When monoclinic Ni3Sb4 (space group No. 12) is calculated with DFT (PBEsol), the mean Ni–neighbor distance (8 nearest neighbors) is 2.665 Å.